DFT results

crystal  space group  case  theory  remark  ²⁷Al isotropic hyperfine coupling constant [MHz]  ²⁷Al anisotropic hyperfine constant b (A∥ = a + 2b) [MHz]
2H-aluminium nitride  -  Ta<sub>Al</sub> center, charge -1, spin 3/2, about Cs symmetry, nucleus: Al with 4 N at 1.85 to 1.91 Å, 5.25 Å from the atom with the most spin  r2SCAN on HSE06 geometries  sensitive to the k-mesh; the isotropic part lacks core polarization  16.5  0.73
alpha-Al2O3  R-3c  C on O's site next to F on O's site, charge +1, spin 1, about C1 symmetry, nucleus: Al with 5 O at 1.82 to 2.09 Å and 1 C at 2.10 Å, 2.1 Å from the atom with the most spin  DD-PBE0 on HSE06 geometries  the ground state is unsure; the isotropic part lacks core polarization  30.4  5.48